## Cd₂SSe [P3m1, trigonal], -0.5% isotropic strain within the (0001) plane
PBE+D4 results
volume: 26.9 Å³ per atom

## MgTe₃ [P4̄2₁m, tetragonal]
DFT (PBEsol) results
remark: doubtful
hole mass (harmonic mean over directions): 0.320 m_e

## GeSi11 [Cm], +3.6% biaxial strain in the (001) plane, other dimensions held
DFT (PBEsol) results
hole mass (harmonic mean over directions): 0.185 m_e

## LaSi₂TaO₈ [I4̄m2, tetragonal]
SevenNet-0+D3(BJ) (machine-learned potential) results
elastic constant C44: 49.69 GPa